Simulation summary

PET-OMAD-S (machine-learned potential) gives Mg₃Al₂S₆ [R3, No. 146] (fixed Mg₃Al₂Se₆ cell) a B0 of 24 GPa.

PET-MAD-S 1.6+D3(BJ) (machine-learned potential) predicts that CsTlCu₂Br₄ [I222, No. 23] has a B0 of 13 GPa.

SevenNet-0 (machine-learned potential) predicts that FeMnAl₂ [P4/mmm, No. 123] has a B0 of 149 GPa.

PBEsol gives YSc4InN6 [P3m1] a B0 of 198 GPa.

PBEsol predicts that Ru₄ZnGa₅ [P4/mmm, No. 123] has a B0 of 185 GPa.

PET-OMat-S (machine-learned potential) gives BaPtNiAl₅ [Imm2, No. 44] a B0 of 68 GPa.

HISS predicts that Au₅NiBi [P4/mmm, No. 123] has a B0 of 113 GPa.

PET-OMat-S (machine-learned potential) predicts that magnesium scandium selenide [P4̄2m, No. 111] has a B0 of 25 GPa.